A Zn atom (bonded to 5 O; 3.42 Å from the defect) at an O vacancy (charge 0; the missing O was bonded to 1 In and 2 Zn; nearest metals Zn at 1.9 Å, In at 1.9 Å, Zn at 2.3 Å, Ga at 2.8 Å and Ga at 3.0 Å) in amorphous InGaZnO4 was studied in DFT (r2SCAN) (remark: not checked against measurements; a learned potential made the glass; with the core hole its sign may differ), where its Zn 1s BE shift (initial state only) vs. mean Zn BE of the defect-free film equals 0.11 eV and its initial-state contribution to the Zn 1s binding energy shift, referenced to the same atom with no defect present equals 0.07 eV.